DFT results

ωB97M-V/SMD//B3LYP-D4 gives the aqueous cleavage of the Si-N bond of SiF3-N(SiH3)2 (a cluster model of silicon nitride) by water (2 further explicit waters, in pure water, associative path) (remark: this method missed its lab check) a Gibbs free energy of the third intermediate (adduct) relative to the separated reactants at 25 °C of 14.8 kJ mol⁻¹, a ΔG(TS4) vs. separated reactants (2 H transfers, 25 °C) of 39.0 kJ mol⁻¹, a Gibbs free energy of the fourth intermediate (adduct) relative to the separated reactants at 25 °C of 6.2 kJ mol⁻¹, a ΔG(TS5, Si-N breaking) at 25 °C relative to separated reactants of 9.8 kJ mol⁻¹ and a product-complex free energy at 25 °C, referenced to the free reactants of -17.8 kJ mol⁻¹.